Simulation summary

orthorhombic RuB2, dilute limit of Cu doping
functional: r2SCAN
heat of solution of Cu on Ru's site: 1.85 eV
heat of solution of Cu on Ru's site at saturation: 1.85 eV
change of volume by one atom of Cu on Ru's site: -1.5 Å³
binding energy of Cu on Ru's site with a vacancy: 0.17 eV